reaction MoCp(CO)2(NO)* → Mo(cyclo[CCHCHCHCH])(CO)2(NO)* + H* on Mo(110) by optB88-vdW//rev-vdW-DF2 (remark: the same calculation in rev-vdW-DF2 missed its lab check; it probably has a faster way to split) → energy barrier for the surface reaction from the adsorbed initial state 2.04 eV, apparent activation barrier, referenced to the gas-phase reactant -3.92 eV
elementary step CF3C(O)2CHC(CF3)O* + * → CHC(CF3)O* + CF3C(O)O* on Ru(0001) by RPBE//rev-vdW-DF2 → energy barrier for the surface reaction from the adsorbed initial state 0.16 eV